formula, symmetry, functional, average volume per atom [Å³ per atom]
tetragonal SrMg3S4, P4/mmm, mBEEF, 20.5
tetragonal AuAg2Zn, P4/mmm, optB88-vdW, 17.1